At the HSE06 on r²SCAN geometries level, a Zn atom (neighbours O at 1.89, 1.94, 1.97 and 2.09 Å; nearest metal Zn at 2.90 Å; 3.49 Å from the defect) at an O vacancy (charge +2; the missing O was bonded to 1 Ga and 3 Zn; nearest metals Ga at 2.1 Å, Zn at 2.7 Å, Zn at 2.8 Å, Zn at 2.9 Å and Ga at 3.2 Å) in amorphous oxide of Ga and Zn in the atomic ratio 1:1 (remark: such values missed their lab check; a learned potential made the glass; includes a lasting rearrangement of the glass) shows a zinc-67 quadrupolar coupling C_Q of 16.9 MHz and a quadrupolar asymmetry parameter η<sub>Q</sub> of 0.15.
According to HSE06 on r²SCAN geometries, a Zn atom (bonded to 5 O; to 4 O without the defect; 3.35 Å from the defect) at an O vacancy (charge +2; the missing O was bonded to 4 Zn; nearest metals Zn at 1.6 Å, Zn at 1.9 Å, Zn at 2.2 Å, Zn at 2.5 Å and Zn at 3.1 Å) in amorphous oxide of Ga and Zn in the atomic ratio 1:5 (remark: such values missed their lab check; a learned potential made the glass; includes a lasting rearrangement of the glass; the sign means little, as η is near 1) has a zinc-67 quadrupolar coupling C_Q of 20.0 MHz.
At the LAK on r²SCAN geometries level, a Zn atom (bonded to 4 O at 1.95 to 2.03 Å) (the lower in coupling of 2 such) in amorphous oxide of In and Zn in the atomic ratio 1:2 (defect-free, melt-quenched sample 6) (remark: such values missed their lab check; a learned potential made the glass; the sign means little, as η is near 1) shows a zinc-67 quadrupolar coupling C_Q of -15.0 MHz.
At the HSE06 on r²SCAN geometries level, a Zn atom (bonded to 4 O; 2.47 Å from the defect) at interstitial H (charge +1; as a hydroxyl; nearest metals Zn at 2.4 Å, Zn at 2.5 Å, Zn at 2.6 Å, Zn at 3.2 Å and Zn at 3.2 Å) in amorphous oxide of Ga and Zn in the atomic ratio 1:2 (remark: such values missed their lab check; a learned potential made the glass) shows a zinc-67 quadrupolar coupling C_Q of -11.4 MHz.
According to HSE06 on r²SCAN geometries, a Zn atom (bonded to 4 O; 3.81 Å from the defect) at an O vacancy holding one H (charge +1; as H on metal; the missing O was bonded to 2 In and 1 Zn; nearest metals Zn at 2.0 Å, In at 2.1 Å, In at 2.5 Å, Zn at 2.8 Å and Zn at 3.2 Å) in amorphous oxide of In and Zn in the atomic ratio 1:5 (remark: such values missed their lab check; a learned potential made the glass; the sign means little, as η is near 1) has a zinc-67 quadrupolar coupling C_Q of -25.3 MHz.
At the LAK on r²SCAN geometries level, a Zn atom (bonded to 4 O; 3.46 Å from the defect) at interstitial H (charge -1; as H on metal; nearest metals Zn at 1.6 Å, Zn at 1.7 Å, Zn at 2.7 Å, In at 2.9 Å and Zn at 3.2 Å) in amorphous In-Zn oxide (In:Zn = 1:3) (remark: such values missed their lab check; a learned potential made the glass; usually not the lowest form at this charge; includes a lasting rearrangement of the glass) shows a zinc-67 quadrupolar coupling C_Q of 16.7 MHz.
According to LAK on r²SCAN geometries, a Zn atom (bonded to 4 O at 1.88 to 2.16 Å) in amorphous multicomponent oxide with In, Ga and Zn cations in a mole ratio of 1:4:1 (defect-free, melt-quenched sample 5) (remark: such values missed their lab check; a learned potential made the glass) has a zinc-67 quadrupolar coupling C_Q of 29.4 MHz.
At the LAK on r²SCAN geometries level, a Zn atom (bonded to 4 O; 3.96 Å from the defect) at an O vacancy holding one H (charge +1; as H on metal; the missing O was bonded to 1 Ga and 2 Zn; nearest metals Zn at 1.8 Å, Ga at 1.8 Å, Ga at 2.8 Å, Zn at 2.9 Å and Zn at 3.4 Å) in amorphous In-Ga-Zn oxide (In:Ga:Zn = 1:3:6) (remark: such values missed their lab check; a learned potential made the glass) shows a zinc-67 quadrupolar coupling C_Q of 47.6 MHz.
At the r²SCAN level, a Zn atom (bonded to 4 O and 1 H; to 5 O without the defect; 2.17 Å from the defect) at an O vacancy holding one H (charge -1; as H on metal; the missing O was bonded to 1 In and 2 Zn; nearest metals Zn at 1.2 Å, In at 1.8 Å, Zn at 2.0 Å, Zn at 3.2 Å and Zn at 3.3 Å) in amorphous In-Ga-Zn oxide (In:Ga:Zn = 2:1:3) (remark: such values missed their lab check; a learned potential made the glass; it may ionize in a larger cell; metals trap two of the electrons, and in HSE06 such forms are almost never as stable as charge +1) shows a zinc-67 quadrupolar coupling C_Q of 10.9 MHz and a quadrupolar asymmetry parameter η<sub>Q</sub> of 0.61.
According to LAK on r²SCAN geometries, a Zn atom (bonded to 4 O; 2.46 Å from the defect) at an O vacancy holding two H (charge +2; as one H on metal and a hydroxyl; the missing O was bonded to 2 Ga and 2 Zn; nearest metals Ga at 1.7 Å, Ga at 2.3 Å, Zn at 2.4 Å, Zn at 2.5 Å and Ga at 3.5 Å) in amorphous oxide of Ga and Zn in the atomic ratio 2:1 (remark: such values missed their lab check; a learned potential made the glass) has a zinc-67 quadrupolar coupling C_Q of 48.7 MHz.
According to LAK on r²SCAN geometries, a Zn atom (bonded to 4 O; 2.83 Å from the defect) at an O vacancy holding two H (charge 0; as one H on metal and a hydroxyl; the missing O was bonded to 2 In and 1 Ga; nearest metals Ga at 1.9 Å, In at 2.3 Å, In at 2.5 Å, Zn at 3.2 Å and Zn at 3.8 Å) in amorphous multicomponent oxide with In, Ga and Zn cations in a mole ratio of 5:1:6 (remark: such values missed their lab check; a learned potential made the glass; it may ionize in a larger cell) has a zinc-67 quadrupolar coupling C_Q of 27.4 MHz.